Computed values

RPBE on r2SCAN+rVV10 geometries gives a wurtzite-type Al0.86B0.14N(0001) capacitor with Ti-terminated TiN(111) electrodes at zero bias (thickness: 8 cation planes, alloy ordering: zigzag chains of the minority cation, electrodes: B1 TiN strained to the film, domain state: single) (remark: not checked against measurements; an interface reacted) an out-of-plane electric field in the film (negative if it opposes the polarization) of 2.5 MV/cm.
LDA on r2SCAN+rVV10 geometries gives a zero-bias MIM junction of FE Hf0.5Zr0.5O2(001) (Pca2_1) with W(110) on both sides (film: ordered alloy of 8 cation planes, electrodes: bcc W strained to the film, interfaces: abrupt, single domain, P reference: cubic fluorite, added N at top interface: 1/2 per outermost cation, P direction: away from top interface) (remark: not checked against measurements) an out-of-plane electric field in the film (negative if it opposes the polarization) of 1.6 MV/cm.
PBEsol on r2SCAN+rVV10 geometries gives a shorted capacitor of polar (Pca21) Hf0.5Zr0.5O2 (001) between Ti-ended TiN(111) electrodes (8 cation planes thick, ordered alloy, rock-salt TiN strained to fit the film, abrupt single-domain model, polarization counted from cubic fluorite, with 1/2 O removed and 1/2 F added for each outermost cation at its top interface, polarized toward the top interface) (remark: not checked against measurements) an out-of-plane electric field in the film (negative if it opposes the polarization) of -0.5 MV/cm.
RPBE on r2SCAN+rVV10 geometries predicts that a wurtzite-type Zn0.67Mg0.33O(0001) capacitor with N-terminated VN(111) electrodes at zero bias (single-domain film of 8 cation layers, zigzag-chain ordering of the minority cation, abrupt interfaces, rocksalt VN coherently strained to the film) (remark: not checked against measurements; an electrode reconstructed; a band edge may be pinned at the Fermi level) has an out-of-plane electric field in the film (negative if it opposes the polarization) of 2.2 MV/cm.
PBEsol on r2SCAN+rVV10 geometries predicts that a P4mm PbTiO3(001) ferroelectric capacitor with NbO2-terminated SrNbO3(001) top and bottom electrodes in short circuit (17 cation planes thick, ending in PbO, cubic perovskite SrNbO3 strained to fit the film, started as one domain, polarity named as it started) (remark: not checked against measurements; the film split into two opposed domains, so its polarization and field are only means; the relaxation didn't fully converge; sensitive to the k-mesh; sensitive to spin; carriers spilled into the film in r2SCAN+rVV10, so barriers and fields reflect a pinned band edge, not the interface; rough, as the potential in the film isn't linear) has an out-of-plane electric field in the film (negative if it opposes the polarization) of -0.4 MV/cm.
TASK on r2SCAN+rVV10 geometries gives a shorted capacitor of wurtzite Al0.67Sc0.33N (0001) between Ti-ended TiN(111) electrodes (8 cation planes thick, ordered alloy with zigzag chains of the rarer cation, rock-salt TiN strained to fit the film, abrupt single-domain model, with Nb in place of the metal of the electrode's first plane at its top interface, polarized away from the top interface) (remark: not checked against measurements; the electrode is strained by up to 5.6%) an out-of-plane electric field in the film (negative if it opposes the polarization) of 6.3 MV/cm.
TASK on r2SCAN+rVV10 geometries gives a shorted MIM capacitor with a wurtzite Al0.67Sc0.33N(0001) dielectric and Mo(110) electrodes (8 cation planes thick, ordered alloy with zigzag chains of the rarer cation, bcc Mo strained to fit the film, abrupt single-domain model, with Nb in place of the metal of the electrode's first plane at its top interface, polarized toward the top interface) (remark: not checked against measurements) an out-of-plane electric field in the film (negative if it opposes the polarization) of 1.9 MV/cm.
r2SCAN+rVV10 predicts that a metal-ferroelectric-metal stack of (111)-oriented Pca2_1 Hf0.5Zr0.5O2 and Pt(111) electrodes at zero bias (6 cation planes thick, ordered alloy, fcc Pt strained to fit the film, abrupt single-domain model, polarization counted from cubic fluorite, with 1/2 O added for each outermost cation at its top interface, polarized away from the top interface) (remark: not checked against measurements; an electrode reconstructed) has an out-of-plane electric field in the film (negative if it opposes the polarization) of -5.3 MV/cm.